formula  symmetry  case  method  remark  substitution energy [eV]
tetragonal calcium lanthanum palladium phosphide (CaLaPd5P2)  P4/mmm  hafnium-on-calcium substitution (HfCa), 1 in 4  HSE  doubtful  -0.30